Q: What does HSE12s give for La2Mg(001) surface [Cmcm] (slab thickness = 14.3 Å) (remark: doubtful: the cells may differ in a second way, such as a distortion that only some of them made, so their differences needn't come from the stated change)?
A: The density of states within about 0.2 eV of the Fermi energy is 0.991 states/eV per atom.

Task: estimate the DFT (PBEsol) result for a neutral Sc vacancy (4-fold site) in Sc2InN [Cmcm] (32-atom cell).
Answer: density of states within about 0.4 eV of the Fermi energy 0.512 states/eV per atom

Task: estimate the MACE-MPA-0 (machine-learned potential) result for Pt5Ni3Si8Ge8 [I4/mmm].
Answer: Voigt–Reuss–Hill shear modulus 30.22 GPa, modulus of elasticity (Hill average) 84.36 GPa, highest zone-center phonon frequency of the computed cell 377.2 cm-1, formation energy referenced to the P4/mmm phases of NiSiGe and PtSiGe 2.082 meV atom⁻¹, polycrystalline Poisson's ratio ν (Hill average) 0.396 and polycrystalline P-wave velocity 4.635 km s⁻¹

Q: What does DFT (PBEsol) give for Sc3MgS [Pm-3m]?
A: The bulk modulus B is 73 GPa.

Q: What does vdW-DF3-opt1 give for PtZnLa2O6(11-20) surface [R-3] (slab thickness = 11.4 Å)?
A: The electron affinity χ is 4.87 eV.

Q: What does HSE06 hybrid DFT give for Br_O (next to 1 V) in cubic V2ZrO7 [Pa-3] (site fraction 1/28)?
A: The cell length a is 8.941 angstrom, the mean dopant–nearest-neighbour distance is 2.373 angstrom and the ΔV_atom/V_atom is 1.754 %.

Q: What does vdW-DF-cx give for rock salt LuSe?
A: The bulk modulus B is 93 GPa.

Task: estimate the DFT (PBEsol) result for Ag4ZrSc5 [P4/mmm].
Answer: average volume per atom 20.0 Å3/atom

Q: What does r2SCAN meta-GGA give for Ga_Cd in H2Cd2SO6 [C2/c] (site fraction 1/8)?
A: The cell length a is 11.53 angstrom, the b-axis lattice constant is 7.682 angstrom, the cell length c is 6.495 angstrom, the mean dopant-site bond length (CN = 8) is 2.156 angstrom and the ΔV_atom/V_atom is -1.042 %.

Q: What does r2SCAN meta-GGA give for Va_Ir (q = 0) (site 1 of 2) in Ir3Mn [I4/mmm] (32-atom host supercell)?
A: The density of states within about 0.4 eV of the Fermi energy is 0.848 states/eV per atom, the spin polarization near the Fermi level is -4.57 %, the total spin magnetic moment of the cell is 1.145 μ_B and the maximum atom-resolved spin moment is 3.718 μ_B.

Q: What does DFT (PBEsol) give for L10 NiCo(110) surface [P4/mmm] (slab thickness = 8.6 Å)?
A: The work function is 4.86 eV.

Task: estimate the r²SCAN+rVV10 result for a neutral Pb-on-Te antisite (site 2 of 2) in Pb4SeTe3 [Cmmm] (32-atom cell) (remark: doubtful: the moment doesn't fit the electron count, so bands are partly filled on this k-mesh).
Answer: total spin magnetic moment of the cell 1.475 μ_B and maximum atom-resolved spin moment 0.394 μ_B